{"formula": "alpha-magnesium orthogermanate", "case": "substitutional Sm impurity at the Mg site, Wyckoff position 4c at (0.22, 0.25, 0.49), growth conditions giving the defect its lowest formation energy", "xc": "r2SCAN with HSE06 band edges", "defect formation energy with EF halfway between the VBM and CBM [eV]": 0.40}
{"formula": "HfZr3O8", "sg": "P1", "case": "Nb on Hf's site, in the growth that favours it most", "xc": "r2SCAN with HSE06 band edges", "defect formation energy with EF halfway between the VBM and CBM [eV]": -0.72}
{"formula": "LaNb7O12", "sg": "P21/c", "case": "Cl on O's site, site 2a at 0 0 0, in the growth that favours it most", "xc": "r2SCAN with HSE06 band edges", "remark": "further charges may be stable", "defect formation energy with EF halfway between the VBM and CBM [eV]": 1.19}
{"formula": "Bi10Mo3O24", "sg": "C2", "case": "substitutional Sn impurity at the Bi site, Wyckoff position 4c at (0.24, 0.48, 0.81), growth conditions giving the defect its lowest formation energy", "xc": "r2SCAN with HSE06 band edges", "defect formation energy with EF halfway between the VBM and CBM [eV]": 1.09}
{"formula": "titanite-type CaAlTaO5", "case": "substitutional W impurity at the Ta site, under the most favorable growth conditions for the defect", "xc": "r2SCAN with HSE06 band edges", "remark": "further charges may be stable", "defect formation energy with EF halfway between the VBM and CBM [eV]": -0.32}
{"formula": "BaSO4", "sg": "Pnma", "case": "Y on Ba's site, in the growth that favours it most", "xc": "r2SCAN with HSE06 band edges", "defect formation energy with EF halfway between the VBM and CBM [eV]": 1.51}
{"formula": "SrAl2GeO6", "sg": "C2/c", "case": "substitutional Ni impurity at the Al site, under the most favorable growth conditions for the defect", "xc": "r2SCAN with HSE06 band edges", "defect formation energy with EF halfway between the VBM and CBM [eV]": 1.29}
{"formula": "CuInW2O8", "sg": "C2/c", "case": "W vacancy, in the growth that favours it most", "xc": "r2SCAN with HSE06 band edges", "remark": "further charges may be stable", "defect formation energy with EF halfway between the VBM and CBM [eV]": 1.90}